* BiGaO$_2$S (P4mm, No. 99), $\mathrm{P_{S}}$ defect, substitution level 1/6: SevenNet-0 (machine-learned potential) substitutional energy 1.85 eV
* BeZnS$_2$ (I-42d, No. 122): r2SCAN volume 16.8 Å³/atom
* Ti3In (P4/mmm): PET-OMAD-S (machine-learned potential) (remark: doubtful: it relaxed to a cell whose proportions differ from the given one's by over 8%) volume 17.6 Å³/atom
* Bi$_3$SbSe$_3$Te$_3$ (Cm, No. 8), $\mathrm{Pb_{Bi}}$ defect (site 2 of 3), substitution level 1/9: r2SCAN+rVV10 (remark: doubtful: the moment doesn't fit the electron count, so bands are partly filled on this k-mesh) calculated width of the largest electronic gap close to E$_F$ 0.478 eV, calculated E$_{gap}$ (HOMO-LUMO) 0.000 eV
* Hf$_2$V$_3$Co (R-3m, No. 166), $\mathrm{Hf_{V}}$ (q = 0) defect, simulation box of 24 atoms: r2SCAN average displacement of first-nearest-neighbor atoms away from the defect site 0.085 Å, largest displacement magnitude among host-lattice atoms 0.104 Å
* MnAl$_{12}$ (Im-3, No. 204), $\mathrm{Bi_{Mn}}$ defect, substitution level 1/4: rev-vdW-DF2 (remark: doubtful: it includes the strain energy of another functional's geometry) substitutional energy 4.75 eV
* (100) MgHgSe$_2$ surface (Pna2$_1$, No. 33), 14.8-Å-thick slab: PET-MAD-S 1.6+D3(BJ) (machine-learned potential) surface formation energy 0.43 J/m2
* Sc$_8$Ru$_2$Al (Cm, No. 8): PBEsol electronic DOS in a window of about ±0.4 eV centered on the Fermi energy 0.874 states/eV per atom
* V$_6$MoFe (Pm-3, No. 200), neutral antisite vanadium on the molybdenum sublattice, simulation box of 32 atoms: PBEsol electronic DOS in a window of about ±0.4 eV centered on the Fermi energy 1.110 states/eV per atom
* NaGaTe2 (I-42d): SOGGA calculated width of the largest electronic gap close to E$_F$ 1.404 eV, calculated E$_{gap}$ (HOMO-LUMO) 1.404 eV
* K$_2$PtBr$_4$ (P4/mmm, No. 123), $\mathrm{S_{Br}}$ defect, substitution level 1/16: r2SCAN+D3(BJ) (remark: doubtful: the result may have an error that comes from the set-up or the analysis) largest atomic spin magnetic moment 0.385 Bohr magnetons
* (100) LuCo$_2$Ge$_2$ surface (I4/mmm, No. 139), 7.7-Å-thick slab: PBEsol electronic DOS in a window of about ±0.2 eV centered on the Fermi energy 0.787 states/eV per atom
* MgAl$_2$O$_4$ spinel (Fd-3m, No. 227), $\mathrm{Ni_{Mg}}$ defect, substitution level 1/8: PBEsol net spin magnetisation per cell 2 Bohr magnetons, largest atomic spin magnetic moment 1.521 Bohr magnetons
* (010) YTaIr$_2$Sb$_2$ surface (Pmn2$_1$, No. 31), 9.0-Å-thick slab: HSE06 calculated band gap E$_g$ 0.31 eV
* Zr$_5$FeZn$_4$ (P4/mmm, No. 123): PBEsol compression modulus 124 GPa
* Co$_2$Zr$_3$Si$_4$ (C2/m, No. 12), $\mathrm{Mo_{Zr}}$ defect (13-fold site), substitution level 1/9: HSE06 substitutional energy 1.69 eV
* SrCoRuGe2 (I-4m2), Ir substituting for Co, 1 in 5: r2SCAN substitutional energy -1.09 eV
* HfGe3Si2N8 (R3m), neutral Si vacancy (6-fold site), 28-atom cell, from the pure elements: PET-OMat-S (machine-learned potential) E$_f$ 8.84 eV
* (110) LiMoOsAl surface (F-43m, No. 216), 8.5-Å-thick slab: MACE-MPA-0 (machine-learned potential) surface formation energy 1.85 J/m2
* Ni$_4$CuAuAl$_{10}$ (C2, No. 5): PET-OMat-S (machine-learned potential) formation enthalpy -0.31 eV/atom
* TiMnTe$_4$ (P-3m1, No. 164), $\mathrm{Bi_{Ti}}$ defect, substitution level 1/4: r2SCAN+rVV10 electronic DOS in a window of about ±0.4 eV centered on the Fermi energy 0.375 states/eV per atom, spin polarization near the Fermi level 30.47 %, net spin magnetisation per cell 11.64 Bohr magnetons, largest atomic spin magnetic moment 3.728 Bohr magnetons
* Co$_4$Cu$_3$ (R-3m, No. 166): r2SCAN formation enthalpy 0.06 eV/atom
* RbNaHgF$_6$ (P312, No. 149), $\mathrm{Rb_{i}}$ (q = 0) defect, pure-element reservoirs, 27-atom supercell: HSE06 (remark: doubtful: it includes the strain energy of another functional's geometry) E$_f$ -6.61 eV
* Ge3Se4 (C2/m), (010) surface, 9.3 Å film: PBEsol electronic DOS in a window of about ±0.2 eV centered on the Fermi energy 0.303 states/eV per atom
* TlCrVI6 (P312): PBEsol length of lattice vector a 7.098 Å, unit cell dimension c 7.474 Å, volumetric mass density 5.442 g/cm³, ⟨d$_{NN}$⟩ 2.803 Å, shortest interatomic contact 2.726 Å
* HfNbRh$_6$ (P4/mmm, No. 123), $\mathrm{V_{Rh}}$ (q = 0) defect (site 2 of 2), pure-element reservoirs, 32-atom supercell: PET-MAD-S 1.6 (machine-learned potential) E$_f$ 2.49 eV
* (010) Ag$_2$H$_2$F$_5$ surface (Immm, No. 71), 9.6-Å-thick slab: HSE03 calculated band gap E$_g$ 0.00 eV
* Ge2Te2S (Cmc21): PBEsol formation enthalpy -0.11 eV/atom
* (11-20) Li$_2$BaSrBi$_2$ surface (P-3m1, No. 164), 7.4-Å-thick slab: HSE06 ionization potential (IP) 3.77 eV
* (001) scheelite RbReO$_4$ surface, 13.0-Å-thick slab: AM05 surface formation energy 0.12 J/m2
* LaAg$_2$Sn$_2$ (P4/nmm, No. 129), $\mathrm{In_{Sn}}$ defect (4-fold site), with 12.5% indium: r2SCAN electronic DOS in a window of about ±0.4 eV centered on the Fermi energy 0.387 states/eV per atom
* (10-10) MgHfN$_2$ surface (R-3m, No. 166), 5.5-Å-thick slab: r2SCAN E$_{vac}$ − E$_F$ 4.12 eV